When B_Ga substitutional defect at a 30° Shockley partial with Sb core in gallium antimonide in F-43m (Burgers vector 1/6⟨112⟩, line along ⟨110⟩, glide plane (111), core structure: glide set, with its core atoms paired along the line, one defect per 17.3 Å of line) is calculated with r2SCAN, the distance from B to its nearest atom (in the bulk, charge 0) is 2.37 Å, the Löwdin charge of B (in the bulk, charge 0) is -0.61 e and the relaxation volume (in the bulk, charge 0) is -25.3 Å³.